First-principles data

According to r2SCAN shifted to the HSE06 gap, AuScSnSeS2 in Cmcm has a long-wavelength refractive index of 3.39, an optical permittivity ε_opt of 11.5, a refractive index at 589 nm of 4.58, a birefringence in the long-wavelength limit of 0.289, a birefringence Δn at 589 nm of 1.323 and a lowest photon energy with direct absorption coefficient α_dir ≥ 1 μm⁻¹ of 1.77 eV.
At the r2SCAN level, LaNi6In6 in Immm shows a formation enthalpy of -0.23 eV/atom.
According to r2SCAN, ZnTaO3F in P-1 has an electron effective mass of 2.10 m₀.
According to r2SCAN+rVV10, LiSc2Br6 in C2/c has a separation of the two highest valence bands in the VBM spin channel of 2.87 eV.
According to r2SCAN+U, SrCdCoF6 in P-31c has a separation of the two highest valence bands in the VBM spin channel of 0.00 eV and an E_VBM − E_VBM(opposite spin) of 0.86 eV.
At the r2SCAN level, Sc2AgAl in Fm-3m shows a Sc 3d orbital occupancy per atom of 1.8, an occupied Sc 3d band center relative to the Fermi level of -1.72 eV, an Ag 4d orbital occupancy per atom of 9.7, an occupied Ag 4d band center relative to the Fermi level of -5.29 eV, an Al 3p orbital occupancy per atom of 2.9 and an occupied Al 3p band center relative to the Fermi level of -2.03 eV.
According to r2SCAN, Ca2Cu3ZnAl4 in P-4m2 has an imaginary part of the dielectric constant due to interband transitions at 0.5 eV of 76, an imaginary part of the dielectric constant due to interband transitions at 0.75 eV of 39, an imaginary part of the dielectric constant due to interband transitions at 1 eV of 20, an imaginary part of the dielectric constant due to interband transitions at 1.25 eV of 18, an imaginary part of the dielectric constant due to interband transitions at 1.5 eV of 16 and an imaginary part of the dielectric constant due to interband transitions at 2 eV of 10.
At the r2SCAN level, Mn4Rh8Ga3Ge in R-3m shows a Drude plasma energy ħΩ_p of 3.86 eV, a root mean square (RMS) electron velocity on the Fermi surface of 5.82 ×10⁵ m/s, a product of electrical resistivity ρ and carrier mean free path λ of 20.5 ×10⁻¹⁶ Ω m², a min. plasma freq. of 3.86 eV, a maximum plasma frequency of 3.88 eV and a best-axis ρλ of 20.1 ×10⁻¹⁶ Ω m².
According to r2SCAN, SrMg9Al2 in I41/amd has a Sr 4d partial density of states at the Fermi level per eV per Sr atom of 0.98 and an Al 3p partial density of states at the Fermi level per eV per Al atom of 0.36.
At the r2SCAN+rVV10 level, Tl3Bi2CrSe6 in C2/m shows an unsigned on-site spin magnetic moment (Cr, w/ SOC) of 2.95 μB and a total spin magnetization with SOC of 2.98 μB per formula unit.
At the r2SCAN level, NbCuZn11 in C2/m shows a minimum Cu–Zn interatomic distance of 2.47 Å, a smallest zinc–zinc separation d_min of 2.48 Å and a minimum Nb–Zn interatomic distance of 2.94 Å.
According to r2SCAN, BaP6N12H4 in Fmm2 has a H 1s orbital occupancy per atom of 0.4 and a barycentre of the filled part of the H 1s band referenced to the valence band edge Ev of -7.38 eV.
At the r2SCAN level, Ti4WPd3 in P4/mmm shows an electric field gradient (EFG) Vzz at tungsten nuclei of 32.0 ×10²¹ V/m² and an asymmetry parameter of the electric field gradient at W of 0.00.
According to r2SCAN, NbVGaC in P-3m1 has a worst-axis resistivity scaling figure of merit ρ0 × λ of 32.2 ×10⁻¹⁶ Ω m².
According to r2SCAN, SrGa7 in C2/m has an average Bader charge of Sr of 1.42 e and an average Bader charge of Ga of -0.20 e.
At the r2SCAN+rVV10 level, Sn3SeS2 in Immm shows an average Bader volume of Sn of 22.5 Å³, an average Bader volume of Se of 29.3 Å³ and an average Bader volume of S of 26.6 Å³.